Calculated properties

An O atom (bonded to 1 In, 2 Ga and 1 Zn; 2.77 Å from the defect) at an O vacancy holding two H (charge 0; as two H on metals; the missing O was bonded to 3 Ga; nearest metals Ga at 1.6 Å, Ga at 2.1 Å, Ga at 2.8 Å, Ga at 2.9 Å and Zn at 3.3 Å) in a-InGaZnO4 (cooling rate 3 K/ps) was studied in r2SCAN meta-GGA (remark: not checked against measurements; a learned potential made the glass; includes a lasting rearrangement of the glass; with the core hole its sign may differ), where its initial-state O 1s binding energy relative to the average for oxygen in the defect-free film equals 0.13 eV and its O 1s binding energy shift in the initial-state approximation, relative to the same atom without the defect equals 0.20 eV.
acetic acid adsorbed on fluorinated bixbyite Y2O3(111), with 3.1 bridging F per nm² (coverage 0.52 per nm², intact) was studied in ωB97M-V//r2SCAN+rVV10 (remark: not checked against measurements; at best metastable, as a reacted form is lower in r2SCAN+rVV10), where its adsorption energy, negative when adsorption is favourable equals -1.37 eV.
A C atom (bonded to 3 H and C; one of 2 alike) of intact adsorbed iPrOH on pristine RuAl(110) (surface coverage 1.00 nm⁻²) was studied in PBEsol ΔSCF on r2SCAN+rVV10 geometries (remark: not checked against measurements), where its core-level C 1s binding-energy shift (relative to C bonded to 3 H and C in gaseous iPrOH, after adding the adsorbate-free surface's work function) equals -1.05 eV.
Within transition-state theory on rev-vdW-DF2//r2SCAN+rVV10, the reaction W(CO)6 → W(CO)5* + CO* on bare TiN(100) (1.16 nm² cell, gas at 10 Pa) (remark: this method missed its lab check on sticking probabilities) is found to have an Arrhenius activation energy at 250 °C, relative to the adsorbed state of 0.52 eV, a log10[k(250 °C)/s⁻¹] for the adsorbed precursor state reacting of 8.6, a log10 of the rate constant of the reverse reaction in s⁻¹ at 250 °C of 8.0 and a lg(rf / s⁻¹) per site, reverse reaction excluded, T = 250 °C of 3.6.
Within ωB97M-V/SMD//B3LYP-D4 with 12 explicit outer waters plus a DLPNO-CCSD(T) correction found without them, the complexation equilibrium [Ru(H2O)6]²⁺ + C5H7O2⁻ ⇌ [Ru(C5H7O2)(H2O)4]⁺ + 2 H2O in water (ligand, in any protonation state: acetylacetonate) (remark: the same calculation in ωB97M-V/SMD missed its lab check; the method's mean absolute error on like measurements is 2.3 log units; a structure keeps a stray imaginary mode) is found to have a log10 K_assoc at T = 25 °C of 13.8.
an isolated neutral Zn–Ru atom pair (energies in the center-of-mass system, collision at zero impact parameter, lowest state found) was studied in scalar-relativistic MP2 (remark: not checked against measurements), where its distance of closest approach at 1 eV equals 1.903 Å, its distance of closest approach at 3 eV equals 1.773 Å, its distance of closest approach at 10 eV equals 1.563 Å, its distance of closest approach at 30 eV equals 1.325 Å, its distance of closest approach at 100 eV equals 1.061 Å and its distance of closest approach at 300 eV equals 0.829 Å.
An O atom (of a hydroxyl; neighbours Ga at 1.96 Å (which has 5 O), In at 2.37 Å (5 O), In at 2.40 Å (6 O); H at 0.976 Å; 0.98 Å from the defect) at interstitial H (charge +1; as a hydroxyl; nearest metals Ga at 2.4 Å, In at 2.6 Å, In at 2.7 Å, In at 3.0 Å and Ga at 3.3 Å) in amorphous multicomponent oxide with In, Ga and Zn cations in a mole ratio of 2:2:1 was studied in LAK ΔSCF on r2SCAN geometries (remark: a learned potential made the glass; includes a lasting rearrangement of the glass; without the cell's charged background, about 0.2 eV higher per unit of positive charge), where its core-electron binding energy shift ΔCEBE of O 1s from the O mean in the defect-free film equals 1.94 eV.
the gas-phase reaction Hf(CH3O)(MeCp)2(CH3) + Si(NH2)4 → Hf(NHSi(NH2)3)(CH3O)(MeCp)(CH3) + MeCpH (second reactant: a molecular model of an amino group; surface modeled: silicon nitride; MeCpH: 1-methylcyclopentadiene) was studied in PW6B95-D3(BJ)//ωB97X-D3(BJ) (remark: not checked against measurements; another of the model's groups binds in the highest saddle, which may lie too low), where its enthalpy of the singlet transition state relative to the separated reactants at 298 K equals 81.8 kJ mol⁻¹.
the second intermediate in the aqueous cleavage of the Si-N bond of Si(OSi(OH)3)(OH)2-NHSiH3 (a cluster model of nitride with silica on it) by acid hydrolysis with H3O⁺ (3 further explicit waters, etchant at 1 mol/L, associative path; at this point: adduct) was studied in B3LYP-D4/C-PCM, where its length of the Si–N bond to the leaving group equals 2.008 Å.
Within ωB97M-V//ωB97X-D3(BJ), the dissociation of gaseous RhCl(OH) into RhCl and OH (remark: not checked against measurements) is found to have an energy required to break the bond at T = 0 K of 2.91 eV.
Within transition-state theory on rev-vdW-DF2//r2SCAN+rVV10, MoO2Br2 adsorbed on a full inhibitor layer of bis(dimethylamino)dimethylsilane (bound by SiMe2(NMe2)2 → SiC6H17N2* + ½ H2; 2.0 per nm²), less one molecule per cell, on clean Mo(110) (10 Pa gas pressure, 1.54 nm² cell) (remark: not checked against measurements; with estimated vibrations) is found to have a log10 of the fractional coverage of physisorbed or chemisorbed intact molecules in equilibrium with the gas at 400 °C, not counting reactions of 0.0.
the surface step Al(CH3)* + H* → Al* + CH4* on an IrAl(110) surface terminated by both Al and Ir was studied in r2SCAN+rVV10//rev-vdW-DF2 (remark: the same calculation in rev-vdW-DF2 missed its lab check), where its Ea relative to separately adsorbed reactants equals 2.04 eV.